Calculated properties

r²SCAN predicts that In3RhSc3Si2 in P-62m, no. 189 has a density of 6.088 g/cm³, a mean distance to the nearest neighbour of 2.728 Å, a lattice constant a of 6.995 Å, a lattice constant c of 4.109 Å and a mean distance from the Rh site to its 9 nearest neighbours of 2.758 Å.
vdW-DF-cx predicts that Zn3Mo in Pmm2, no. 25 (lattice fixed to that of MoPd3) has a density of states within about 0.2 eV of the Fermi level of 0.391 states/eV per atom and a mean Fermi velocity of 4.285 10⁵ m/s.
r²SCAN+D3(BJ) predicts that YCa2S3 in P-3m1, no. 164 has a volume of 21.8 Å³ per atom.
PBEsol predicts that ordered SrTe0.25Se0.75 in R-3m, no. 166 has an elastic Debye temperature of 250.4 K.
optB88-vdW predicts that GaPd6Y in P4/mmm, no. 123 has a density of states within about 0.2 eV of the Fermi level of 0.662 states/eV per atom.
PET-OMAD-S (machine-learned potential) gives Mg2SrPAs in I4mm, no. 107 an elastic constant C11 of 113.5 GPa, an elastic constant C12 of 14.22 GPa, an elastic constant C13 of 13.36 GPa, an elastic constant C33 of 89.14 GPa and an elastic constant C44 of -1.57 GPa.
r²SCAN+D3(BJ) predicts that AlInZn in P4/nmm, no. 129 has a volume of 18.5 Å³ per atom.
optB86b-vdW gives MoTiS3Se in Cm, no. 8 (lattice fixed to that of TiZrS3Se) a density of states within about 0.2 eV of the Fermi level of 0.622 states/eV per atom, a spin polarisation near the Fermi level of 33.16 % and a largest spin moment on one atom of 1.352 μB.
PET-OMAD-S (machine-learned potential) gives RhNiAl2 in Fm-3m a volume of 12.5 Å³ per atom.
r²SCAN predicts that BaPdAs2 in Cmcm has a density of states within about 0.2 eV of the Fermi level of 0.320 states/eV per atom.
r²SCAN gives AlGa2Ir3 in P4/mmm, no. 123 (biaxial ε_∥ = -0.75%, (001) plane) an energy relative to the unstrained cell of 1.445 meV/atom and a mean in-plane stress, positive in tension of -1.028 GPa.
LDA gives SnAuAgPd3 in Pm, no. 6 a density of states within about 0.4 eV of the Fermi level of 0.302 states/eV per atom.
PET-OMAD-S (machine-learned potential) predicts that BaSrNI in P63mc, no. 186 has a formation energy of -1.19 eV per atom.
HSE06 gives ordered Ge0.125Si0.875 in Cm, no. 8 (-2.4% (001) biaxial strain, out-of-plane dimension fixed) a mean distance to the nearest neighbour of 2.317 Å, a shortest distance from Si to its first shell of neighbours of 2.308 Å and a longest distance from Si to its first shell of neighbours of 2.367 Å.
LDA gives Li2Mg2SbBi in P4mm a volume of 23.3 Å³ per atom.
PET-MAD-S 1.6 (machine-learned potential) predicts that ordered In0.6Ga0.4As0.2Sb0.8 in Imm2, no. 44 has a shear modulus (Hill average) of 24.44 GPa, a Young's modulus (Hill average) of 62.46 GPa, a Poisson's ratio (Hill average) of 0.278, a Vickers hardness (empirical estimate) of 3.690 GPa, a longitudinal speed of sound in a polycrystal of 3.777 km/s and a transverse speed of sound in a polycrystal of 2.095 km/s.
PBEsol on HSE06 bands with spin–orbit coupling gives OsTaLiGe in F-43m, no. 216 an electron mobility at 300 K (mean over directions) of 315.1 cm²/(V s) and a hole mobility at 300 K (mean over directions) of 165.1 cm²/(V s).
r²SCAN predicts that Ge3Si6C in Cm, no. 8 (under uniaxial strain of -1.5% in the [001] direction) (remark: without LO-TO splitting) has a highest zone-center phonon frequency of 650 cm⁻¹.
PBEsol gives ordered CsLaZn0.5Cd0.5Te3 in Amm2, no. 38 (remark: without LO-TO splitting) a highest zone-center phonon frequency of 181 cm⁻¹.
rVV10 predicts that Nb2O5 in Pmmn, no. 59 has a lowest optical phonon at the zone centre (negative if imaginary) of 37.40 cm⁻¹.
PBEsol predicts that ZrF4 in Fdd2, no. 43 has a static dielectric constant of 9.2.
WC predicts that CuMgF4 in P21/c, no. 14 has a net magnetic moment of 0.17 μB per atom.
r²SCAN-L predicts that NbTiSiGe in Pmm2, no. 25 has a density of states within about 0.2 eV of the Fermi level of 0.613 states/eV per atom and a mean Fermi velocity of 4.459 10⁵ m/s.
PBEsol predicts that ordered YSc0.5In0.5N2 in Cmmm, no. 65 (remark: doubtful) has a static dielectric constant of 94.7.